Calculated properties

InGaZnO4 quenched into the amorphous state at 270 K ps⁻¹, O atom (bonded to 1 In, 2 Ga and 1 Zn; to 1 In, 1 Ga and 1 Zn without the defect; 3.20 Å from the defect) at an O vacancy (charge 0; the missing O was bonded to 1 In, 1 Ga and 2 Zn; nearest metals Zn at 1.7 Å, Zn at 1.7 Å, Ga at 1.7 Å, In at 2.4 Å and In at 3.4 Å) / DFT (r2SCAN) (remark: not checked against measurements; a learned potential made the glass; includes a lasting rearrangement of the glass; with the core hole its sign may differ) / ΔEB(O 1s, initial state) with respect to the pristine-film O average -0.01 eV / O 1s BE shift (initial state only, same atom, defective minus pristine) -0.23 eV
O2 adsorbed on bare monoclinic ZrO2(-111), coverage 0.75 per nm², intact / r²SCAN+rVV10 (remark: not checked against measurements) / adsorption energy, defined as E(adsorbate/surface) − E(surface) − E(free adsorbate) -0.28 eV
initially bare Si0.5Ge0.5(100), with buckled dimers (p(2×2)), after adsorbing 13.1 Br per nm², removal of one surface atom as GeBr3(g), 1.23 nm² cell / r²SCAN+rVV10 (remark: not checked against measurements; a rebuilt layer, which a real surface needn't reach; an upper bound; one random arrangement of the alloy) / removal energy at the easiest site found, with any ligands taken from the surface 2.10 eV
PF3 adlayer on the Co/Si-terminated CoSi2(110) surface, in-plane cell area 1.21 nm² / r²SCAN+rVV10//rev-vdW-DF2 (remark: not checked against measurements) / mean energy of adsorption per adsorbed species at 5.8 nm⁻² (more negative = stronger binding, zero = unbound) -1.50 eV
surface-mediated loss of the CH3N(CH2)CH2CH2N(CH3)CH3 ligand, Ni(CH3N(CH2)CH2CH2N(CH3)CH3)* → Ni* + CH3N(CH2)CH2CH2N(CH3)CH3*, on Al/Ni-terminated NiAl(110) / r²SCAN+rVV10//rev-vdW-DF2 (remark: the same calculation in rev-vdW-DF2 missed its lab check; the saddle has no imaginary mode on a rigid slab; DFT didn't follow the whole path) / reaction barrier measured from the adsorbed reactant 0.94 eV
interstitial O at the metastable form of the coincidence interface of C54 TiSi2(001) with N-terminated TiN(111), 1.38 nm² per solute atom, 7:19 coincidence of surface unit cells, 4.2° in-plane rotation, strain in TiN of -3.1% and -3.6%, a-axis shortest and c-axis longest / DFT-PBEsol (remark: not checked against measurements; an idealized interface, with no sites tried inside the TiN; the clean interface may be only metastable) / segregation energy of the most favorable segregation site, with respect to an interstitial site in bulk TiSi2 (negative for binding) -2.54 eV
the aqueous cleavage of the Si-O bond of Si(OH)F2-OSiH3 (a cluster model of SiO2) by water (helped by H2PO4⁻), 3 further explicit waters, etchant at 1 mol/L, associative path / LC-ωPBE-D3(BJ)/SMD//B3LYP-D4 (remark: this method missed its lab check) / Δ‡G at 25 °C (greatest increase from the reactants or any preceding local minimum) 38.6 kJ/mol / base-10 logarithm of the per-bond Eyring rate in s⁻¹ at 25 °C and an etchant concentration of 1 mol L⁻¹ 6.0
gas-phase dissociative electron attachment e⁻ + SiH3CH2SiH2Me → CH3SiH2CH2SiH2 + H⁻, parent molecule: 1,3-disilabutane / ωB97M-V//ωB97X-D3(BJ) (remark: not checked against measurements) / thermochemical onset at 0 K 3.16 eV